optB88-vdW//rev-vdW-DF2 gives the reaction MoO2(acac)2* → MoO2(acac)* + acac* on Mo(321) precovered with 1.2 acac per nm² (1.67 nm² cell, acac: acetylacetonate) (remark: the same calculation in rev-vdW-DF2 missed its lab check on clean surfaces' barriers; the barrier may be far too high, as the path may not begin at the reactant's lowest pose; DFT didn't follow the whole path) an ETS − EIS, with the adsorbed reactant as initial state of 0.36 eV and an apparent activation barrier, referenced to the gas-phase reactant of -5.75 eV.
r2SCAN predicts that a Zn atom (bonded to 5 O; 2.46 Å from the defect) at interstitial H (charge +1; as a hydroxyl; nearest metals Ga at 2.2 Å, Ga at 2.4 Å, Zn at 2.5 Å, In at 3.0 Å and In at 3.0 Å) in amorphous In-Ga-Zn oxide (In:Ga:Zn = 3:2:1) (remark: such values missed their lab check; a learned potential made the glass) has a ⁶⁷Zn quadrupolar coupling constant C_Q of -11.1 MHz and a quadrupolar asymmetry of 0.18.
r2SCAN+rVV10 gives single Sc atom on freestanding 1T-PtS2 monolayer with two S vacancies at nearest sites on opposite faces (remark: this method missed its lab check; the empty opening is metastable) a relative energy of the permeation transition state (reference: isolated atom) of -6.44 eV, an energy change on moving one Sc atom from the bulk to the transition state for crossing the sheet of -2.24 eV and a saddle-point energy for permeation through the sheet, relative to an adatom on the pristine sheet of -1.84 eV.
transition-state theory on r2SCAN+rVV10 predicts that the reaction Zn-O + H2 → Zn-H + H-O of one molecule with one Zn-O bond in a-ZnSnO3 (single site picked for low TS energy, d(Zn–O) = 2.07 Å, attacked Zn coordination 4 O, leaving O coordination 3 Zn + 1 Sn, angles to the bond at that O = 97°, 111°, 125°) (remark: not checked against measurements; a learned potential made the glass; other bonds change too; the search is unsure in glasses with a metal; reducing the cations instead may be far more favourable; no tunnelling or back reaction) has a lg k at 400 °C (rate constant k in s⁻¹, reactant molecule already beside the bond) of 10.2 and a lg k at 900 °C (rate constant k in s⁻¹, reactant molecule already beside the bond) of 11.1.
LAK with a full core hole on r2SCAN geometries predicts that an O atom (neighbours Ga at 1.86 Å (which has 4 O), Ga at 1.93 Å (4 O), Ga at 2.14 Å (5 O), Zn at 2.24 Å (6 O)) in amorphous indium gallium zinc oxide with an atomic ratio of In:Ga:Zn = 1:2:1 (quenched, defect-free, sample ID 7, 1 eV broadening applied, energy calibrant: measured ZnO peak) (remark: not checked against measurements; a learned potential made the glass) has an O K-edge XAS peak cross-section (1st of 2 peaks) of 1.37 Mb and a cross section at the 2nd of 2 maxima in the O K-edge NEXAFS of 0.88 Mb.
r2SCAN gives an O atom (bonded to 3 Ga; to 1 In and 3 Ga without the defect; 2.49 Å from the defect) at an O vacancy (charge +2; the missing O was bonded to 1 In and 2 Ga; nearest metals Ga at 2.0 Å, Ga at 2.3 Å, In at 2.5 Å, Ga at 2.9 Å and Ga at 3.1 Å) in amorphous In-Ga oxide (In:Ga = 1:2) (remark: such values missed their lab check; a learned potential made the glass) a C_Q (e²qQ/h) of ¹⁷O of 4.82 MHz and a quadrupolar asymmetry of 0.48.
RPBE//r2SCAN+rVV10 predicts that the reaction Al(CH3)3(g) → Al(CH3)2* + CH3* (dissociative adsorption; Al(CH3)2 goes to the N atom and CH3 to the Al atom) at two top atoms that face each other across a trough (bare Al and bare N) on clean (10-10) face of AlN (1.23 nm² surface cell) (remark: not checked against measurements) has a binding energy before reaction (negative if bound) of -1.69 eV and an E(product) − E(separated reactants) of -2.01 eV.
r2SCAN with semicore states predicts that a Ga atom (bonded to 5 O at 1.85 to 1.98 Å) in amorphous indium gallium zinc oxide with an atomic ratio of In:Ga:Zn = 2:3:1 (defect-free, melt-quenched sample 5) (remark: such values missed their lab check; a learned potential made the glass; the sign means little, as η is near 1) has a C_Q(⁷¹Ga) of 14.0 MHz.
r2SCAN molecular dynamics predicts that the recoil ejection of O from the surface of clean W(110) surface after addition of 10.6 O/nm² (T = 0 K, cell area A = 0.85 nm², outward recoil ⊥ surface, outermost O bound to 3 substrate W atoms) (remark: not checked against measurements) has an outward E_kin of O after escape (estimate for 7.486 eV recoil) of 0.24 eV and an outward E_kin of O after escape (estimate for 10.21 eV recoil) of 3.01 eV.
harmonic transition-state theory on RPBE//rev-vdW-DF2 predicts that the reaction Al(iPr-amd)(CH3)2* → Al(iPr-amd)(CH3)* + CH3* on Al-terminated Ni2Al3(10-11) (iPr-amd: N,N'-diisopropylacetamidinate) (remark: the barrier may be too low, as DFT didn't follow the whole path; the barrier may be far too high, as the path may not begin at the reactant's lowest pose) has a base-10 logarithm of the per-site reverse rate constant in s⁻¹ at 300 °C and unit coverages of 1.7 and a log10 of the probability of reaction per surface impingement from the gas at 300 °C of -15.6.
HSE06+D3(BJ)//r2SCAN+rVV10 predicts that the W_n cluster (n = 6) on silylated α-cristobalite SiO2(101) (OSiMe3 coverage 2.4 nm⁻², OH coverage 2.4 nm⁻²) (lowest-energy geometry found, no chemical reaction with the support) (remark: the same calculation in r2SCAN+rVV10 missed its lab check; may include a change of the surface itself; an atom lies within the surface; includes the cost of raising sunken adatoms to the surface; rests on an intact structure that is metastable against reacting with the surface) has a cluster binding energy per atom vs. separated adatoms on the surface (positive = bound) of 3.80 eV.
DD-PBE0 gives H_O in a-InNbO (In:Nb = 5:1) (remark: a learned potential made the glass; not checked against measurements) a site-to-site spread (SD) of the lowest single-jump barrier, metal-site H to OH, q = +1 of 0.87 eV and a σ(Ea,min) over sites for a single metal-to-metal H hop, q = +1 of 0.65 eV.
G0W0@ωB97X-D3(BJ)//ωB97X-D3(BJ) gives gaseous BCl(OEt) (name: chloro(ethoxo)boron) (remark: not checked against measurements) a binding energy of the occupied level numbered 13 from the HOMO, degenerate sets counted once of 17.0 eV, a binding energy of the occupied level numbered 14 from the HOMO, degenerate sets counted once of 18.4 eV, a binding energy of the occupied level numbered 15 from the HOMO, degenerate sets counted once of 21.5 eV, a binding energy of the occupied level numbered 16 from the HOMO, degenerate sets counted once of 25.0 eV, a binding energy of the occupied level numbered 17 from the HOMO, degenerate sets counted once of 25.7 eV and a binding energy of the occupied level numbered 18 from the HOMO, degenerate sets counted once of 32.5 eV.
rev-vdW-DF2//r2SCAN+rVV10 gives the reaction MoF6 → MoF5* + F* (dissociative adsorption) on adsorbate-free Co(0001) (0.84 nm² surface cell) (remark: r2SCAN+rVV10 missed its lab check on barriers; a higher saddle may lie on the way; the saddle covers only a later part of the step; the saddle covers only part of the step) a reverse barrier height Eb,rev of 0.28 eV.
r2SCAN on HSE06 geometries gives a complex of a N atom occupying an O lattice site and a N atom occupying an O lattice site in rutile tin dioxide (P42/mnm, #136) (charge 0, spin 1, about C2h symmetry, nucleus: O with 3 Sn at 2.04 to 2.08 Å, 2.66 Å from the atom with the most spin, mean of 2 alike) a ¹⁷O quadrupole coupling constant of 5.95 MHz and a Voronoi spin population of the atom of 0.001 electrons.
harmonic transition-state theory on optB88-vdW//rev-vdW-DF2 gives the reaction ScCp2Cl* → Sc(cyclo[CCHCHCHCH])CpCl* + H* on Al/Sc-terminated Al3Sc(111) (remark: the same calculation in rev-vdW-DF2 missed its lab check on barriers; an adsorbate's ring lies on the surface, and has nearly left its metal) a base-10 logarithm of the per-site reverse rate constant in s⁻¹ at 300 °C and unit coverages of -0.2.